Calculated properties

| Crystal | Symmetry | System | Method | Nearest-neighbour distance d_NN of O (neighbour: Sb), charge -2 [Å] | Oxygen displacement from the lattice site in the -2 charge state [Å] |
|---|---|---|---|---|---|
| stibnite Sb2S3 | Pnma | O on S's site, on the 4c site with 3 Sb neighbours at a mean 2.63 Å | r2SCAN+rVV10 | 2.03 | 0.48 |